indium niobium oxide (InNb₃O₉) (Pmc2₁)
functional: DFT-r2SCAN
formation enthalpy: -2.65 eV atom⁻¹

Ti-In-Bi compound Ti₆InBi (Pm3̄)
functional: DFT-PBEsol
B0: 119 GPa

Ta-W compound Ta₂W (I4/mmm)
functional: DFT-r2SCAN
calculated energy gap: 0.00 eV

Ra3Co(CN)3 (P63/m)
functional: Boltzmann equation in r2SCAN
proportion of the phonon thermal conductivity due to interband tunnelling at 300 K in r2SCAN: 4.34 %
lattice thermal conductivity anisotropy ratio κ_max/κ_min at 300 K (BTE, r2SCAN): 1.90
κ_lat along the lowest-conductivity axis (T = 300 K, BTE, r²SCAN): 2.14 W m-1 K-1
mean fractional phonon linewidth ⟨Γ/ω⟩ at T = 300 K from r²SCAN: 3.0 %
κl,avg (300 K, phonon BTE, r2SCAN): 2.78 W m-1 K-1

scandium bismuth telluride (Sc₅Bi₄Te) (I4/m)
functional: DFT-r2SCAN
average volume per atom: 26.8 Å^3/atom

magnesium titanium oxide (Mg₄Ti₃O₁₀) (Pbca)
functional: DFT-HSE06
magnetic moment per atom: 0.00 μB per atom

BiInS2 (R-3m)
functional: HSE06 with spin-orbit coupling
Eg,dir − Eg (HSE06+SOC): 0.03 eV
HSE06 energy gap without minus with spin-orbit interaction: -0.27 eV

cesium molybdenum bromide (Cs₃Mo₂Br₉) (P6₃/mmc)
functional: an independent-particle absorption spectrum (r2SCAN+U+rVV10)
maximum theoretical power conversion efficiency (PCE) of a solar absorber layer 30 nm thick: 0.4 %